We ran r2SCAN on r2SCAN+rVV10 geometries on a free-standing ZrO₂ slab (parent phase: monoclinic P21/c, orientation: (111), cation layers: 5) (NH₃ adsorbed on both faces, 3 per 49 Å² on each) (remark: not checked against measurements; sensitive to the arrangement of H) and found that its absolute electrostatic potential energy difference between the vacuum regions on either side of the slab is 0.00 eV. We ran r2SCAN on r2SCAN+rVV10 geometries on a free-standing HfO₂ slab (parent phase: monoclinic P21/c, orientation: (110), cation layers: 8) (HF adsorbed on both faces, 3 per 38 Å² on each) (remark: not checked against measurements; sensitive to the arrangement of H) and found that its absolute electrostatic potential energy difference between the vacuum regions on either side of the slab is 0.00 eV. We ran r2SCAN+rVV10 on a free-standing Hf₀.₅Zr₀.₅O₂ slab (parent phase: monoclinic P21/c, orientation: (111), cation layers: 5) (alternating Hf/Zr layers, coverage of 5 H₂O per 49 Å² surface cell on each side) (remark: not checked against measurements; some molecules are loosely bound and turn easily; sensitive to the arrangement of H) and found that its absolute electrostatic potential energy difference between the vacuum regions on either side of the slab is 0.09 eV and its ionisation energy change ΔIE from the bare film (bulk band-edge reference, two-face average) is -1.85 eV.